Calculations on R-3m PdCoO2(0001) on Pm-3m FeNi3(111) with r2SCAN+rVV10 yield an ideal work of separation of 4.86 J/m2, a shortest interatomic distance across the interface of 2.34 Å and a work function of PdCoO2 minus that of FeNi3 of -0.755 eV.

With r2SCAN+rVV10, we obtain for CuInS2(103) with a Cs2PtC2(10-10) overlayer an ideal work of separation of 0.548 J/m2, a shortest interatomic distance across the interface of 3.43 Å and an interfacial dipole energy of -3.94 eV.

With r2SCAN+rVV10, we obtain for I4/mmm Rb2CaH4(001) on Pnma Sr2Sn(001) an ideal work of separation of 0.435 J/m2, a shortest interatomic distance across the interface of 2.49 Å and an interfacial dipole energy of -1.24 eV.

With r2SCAN+rVV10, we obtain for YN(100) with a Gd3GaO6(110) overlayer an ideal work of separation of 1.28 J/m2, a shortest interatomic distance across the interface of 2.35 Å and an interfacial dipole energy of -0.324 eV.